DFT results

Within r2SCANh, PbHo5Te5 (space group C2/m) (elements: metals) is found to have an energy of the cheapest swap of two unlike atoms of 0.90 eV.